Simulation summary

Within rev-vdW-DF2, B2NAs (C2/m) is found to have an average DOS within approximately ±0.2 eV of the Fermi level of 0.121 states/eV per atom. Within DFT (LDA), NbZr2Hf2N5 (I4/mmm) (at 10 gigapascals) is found to have an average DOS within approximately ±0.2 eV of the Fermi level of 0.297 states/eV per atom. YLu (R-3m) was studied in DFT-PBEsol, where its average DOS within approximately ±0.2 eV of the Fermi level equals 1.403 states/eV per atom, its average vF equals 3.351 10⁵ m/s and its ΔE (vs. P-6m2 phase) equals 23.43 meV/atom. Within revPBE, Zr5C2N3 (R-3m) is found to have an average DOS within approximately ±0.2 eV of the Fermi level of 0.254 states/eV per atom. Within DFT (r2SCAN), Hf2ZrTiN4 (Pmm2) is found to have an average DOS within approximately ±0.2 eV of the Fermi level of 0.346 states/eV per atom. AuPb4 (Ccce) (+3% shear strain between [100] and [001]) was studied in DFT-PBEsol, where its average DOS within approximately ±0.2 eV of the Fermi level equals 0.499 states/eV per atom and its shearing stress equals 0.431 GPa. PdNi3Sn2Si2 (Pm) (-1.5% biaxial strain in the (001) plane) was studied in DFT-PBE, where its average DOS within approximately ±0.2 eV of the Fermi level equals 0.464 states/eV per atom. Si (silicon) (Pm-3m) (at 5 gigapascals) was studied in PW91, where its average DOS within approximately ±0.2 eV of the Fermi level equals 0.416 states/eV per atom and its average vF equals 13.16 10⁵ m/s. WZr4C5 (R-3m) was studied in DFT-PBE, where its average DOS within approximately ±0.2 eV of the Fermi level equals 0.235 states/eV per atom. Within PBE+U, VLiKF6 (F-43m) is found to have an average DOS within approximately ±0.2 eV of the Fermi level of 0.792 states/eV per atom, a spin polarization P close to the Fermi level of 100 % and a maximum spin magnetic moment on a single atom of 1.128 μ_B. CuK4P2 (R-3m) (at the lattice parameters of K4CdP2) was studied in DFT-PBEsol, where its average DOS within approximately ±0.2 eV of the Fermi level equals 0.554 states/eV per atom, its spin polarization P close to the Fermi level equals -47.01 % and its maximum spin magnetic moment on a single atom equals 0.154 μ_B. Within DFT (LDA), 1T-titanium diselenide (at 2 gigapascals) is found to have an average DOS within approximately ±0.2 eV of the Fermi level of 0.330 states/eV per atom and an average vF of 4.709 10⁵ m/s.